Calculated properties

PBE0-D3(BJ) on a saddle from the learned potential OrbMol-v2 gives the gas-phase oxidative addition Ru(PhEt) + CH4 → RuH(PhEt)(CH3) (PhEt: ethylbenzene) (remark: not checked against measurements; DFT didn't confirm this saddle) a transition-state electronic energy relative to the separated reactants (singlet path, step 1 of 2) of 95.4 kJ/mol and a transition-state electronic energy relative to the separated reactants (singlet path, step 2 of 2) of 18.4 kJ/mol.

ωB97M-V on a saddle from the learned potential OrbMol-v2 gives the vapor-phase conversion of RuH2(PF3)3 into RuH3I(PF3)3 via HI oxidative addition (remark: not checked against measurements; DFT didn't confirm this saddle) a transition-state electronic energy relative to the separated reactants (singlet path, step 2 of 2) of -74.8 kJ/mol.

ωB97M-V on a saddle from the learned potential OrbMol-v2 gives the ligand redistribution Ru(CH3)F4(g) + Al(CH3)3(g) → Ru(CH3)2F3(g) + Al(CH3)2F(g) (remark: not checked against measurements; DFT didn't confirm this saddle) a transition-state electronic energy relative to the separated reactants (quartet path) of -122.0 kJ/mol.

PBE0-D3(BJ) on a saddle from the learned potential OrbMol-v2 gives the reaction of Ta(NH2)3Br2 with NH3 to form Ta(NH2)4Br and HBr in the gas phase (remark: not checked against measurements; DFT didn't confirm this saddle) a transition-state electronic energy relative to the separated reactants (singlet path) of 34.4 kJ/mol.